The band of the Si-O stretch of OH bonded to Si (mixed with the motion of the slab's own bonds; 2 modes per cell) at the reacting site before the step O-SiH2I* + H2O → O-SiH2(OH)* + HI (earlier: SiH2I2 binds at O-H and loses I as HI) on low-cristobalite SiO2(101) (single-silanol coverage: 4.9 nm⁻²) (simulation cell of 1.6 nm²) was studied in rev-vdW-DF2 (remark: not checked against measurements), where its I_IR per cell (E ⊥ surface) equals 50 km/mol.